First-principles data

* tetragonal Ta5Ge3 (space group I4/mcm), species: O2: DFT (r2SCAN) energy released on O2 uptake 8.12 eV per molecule, first-step gravimetric O2 capacity 17.8 %
* tetragonal Fe5SiB2 (space group I4/mcm), species: O2: DFT (r2SCAN) energy released on O2 uptake 8.57 eV per molecule, first-step gravimetric O2 capacity 4.9 %
* pyrite-type PdSb2, species: O2: r2SCAN+rVV10 energy released on O2 uptake 4.58 eV per molecule, first-step gravimetric O2 capacity 6.9 %
* Pt11ZrS24 (space group R-3), species: O2: rev-vdW-DF2 energy released on O2 uptake 6.00 eV per molecule, first-step gravimetric O2 capacity 1.0 %